First-principles data

Task: estimate the HSE06 result for a MnPt$_6$Ni$_5$(0 0 1) slab in P2/m, No. 10 (19.4-Å-thick slab).
Answer: net spin moment 1.00 μB per atom